Simulation summary

amorphous InGaZnO4 with 6.9 OH per nm², reaction O-SnMe(NMe2)2* + H2O → O-SnMe(NMe2)(OH)* + HNMe2 (co-reactant's ligand exchange; following O-H* + SnMe(NMe2)3 → O-SnMe(NMe2)2* + HNMe2; the grafted Sn is bonded to two O of the surface), 1.16 nm² cell / r2SCAN+rVV10 (remark: one patch of a glass that a learned potential made) / Bader atomic charge Q(Sn) of the reacting atom in the transition-state structure 2.24 e / Bader atomic charge Q(N) of the reacting atom in the transition-state structure -1.22 e / Bader atomic charge Q(O) of the reacting atom in the transition-state structure -1.22 e / Bader atomic charge Q(H) of the reacting atom in the transition-state structure 0.57 e
SnF4(001), ligand transfer F* + TiCl4 → Cl* + TiFCl3, which hands Cl to a top Sn atom (originally bonded to 6 F), 1.65 nm^2 surface supercell / r2SCAN+rVV10 / qTS(Sn) of the reacting atom (Bader) 2.83 e / qTS(F) of the reacting atom (Bader) -0.72 e / qTS(Ti) of the reacting atom (Bader) 2.07 e / qTS(Cl) of the reacting atom (Bader) -0.56 e